DFT results

With DD-PBE0 on HSE06 geometries, we obtain for W on Hf's site next to a vacancy of O in monoclinic HfO2 (P21/c) (charge -2, spin 1, on the O site with 3 Hf at a mean 2.08 Å, about C1 symmetry, nucleus: Hf with 7 O at 2.04 to 2.25 Å, 3.83 Å from the atom with the most spin) (remark: hardly checked against measurements for such a metal; the ground state is unsure; the isotropic part lacks core polarization) a ¹⁷⁷Hf Fermi contact hyperfine interaction of 6.37 MHz and a ¹⁷⁷Hf anisotropic hyperfine parameter b (A∥ = a + 2b) of -0.25 MHz.
With PBEsol on HSE06 geometries, we obtain for the complex formed by a C dopant on an O site and a F dopant on an O site in ordered Hf<sub>0.5</sub>Zr<sub>0.5</sub>O<sub>2</sub> (Pc, no. 7) (polar orthorhombic phase, Hf and Zr in alternate (001) planes, charge 0, spin 1/2, on the O site with 1 Hf and 2 Zr at a mean 2.11 Å and the O site with 2 Hf and 2 Zr at a mean 2.19 Å, about C1 symmetry, nucleus: Hf with 6 O at 2.07 to 2.31 Å and 1 C at 2.26 Å, 2.26 Å from the atom with the most spin) (remark: this charge is never the stable one; the isotropic part lacks core polarization) a ¹⁷⁷Hf Fermi contact hyperfine interaction of 61.7 MHz and a ¹⁷⁷Hf anisotropic hyperfine parameter b (A∥ = a + 2b) of 11.9 MHz.
With DD-PBE0 on HSE06 geometries, we obtain for the complex formed by a Ga dopant on an Al site and a Hf dopant on an Al site in α-Al<sub>2</sub>O<sub>3</sub> (R-3c, no. 167) (charge 0, spin 1/2, about C3 symmetry, nucleus: Hf with 6 O at 2.04 to 2.09 Å, part of the defect, 2.67 Å from the atom with the most spin) (remark: hardly checked against measurements for such a metal; this charge is never the stable one; the orbital term is left out, and may be large; the isotropic part lacks core polarization) a ¹⁷⁷Hf Fermi contact hyperfine interaction of 37.2 MHz and a ¹⁷⁷Hf anisotropic hyperfine parameter b (A∥ = a + 2b) of 5.91 MHz.
Calculations on a Ti dopant on a Hf site in HfSiO<sub>4</sub> (I4<sub>1</sub>/amd, no. 141) (charge +1, spin 1/2, about C1 symmetry, nucleus: Hf with 8 O at 2.06 to 2.32 Å, 2.13 Å from the atom with the most spin) with DD-PBE0 on HSE06 geometries (remark: the isotropic part lacks core polarization) yield a ¹⁷⁷Hf Fermi contact hyperfine interaction of -18.5 MHz and a ¹⁷⁷Hf anisotropic hyperfine parameter b (A∥ = a + 2b) of -0.65 MHz.
With DD-PBE0 on HSE06 geometries, we obtain for Hf on La's site next to Hf on La's site in hexagonal La2O3 (P-3m1) (charge -1, spin 1/2, about C1 symmetry, nucleus: Hf with 6 O at 2.10 to 2.17 Å, part of the defect, 3.79 Å from the atom with the most spin) (remark: this charge is never the stable one; the cell is far too small for this state; the isotropic part lacks core polarization) a ¹⁷⁷Hf Fermi contact hyperfine interaction of 14.8 MHz and a ¹⁷⁷Hf anisotropic hyperfine parameter b (A∥ = a + 2b) of 0.28 MHz.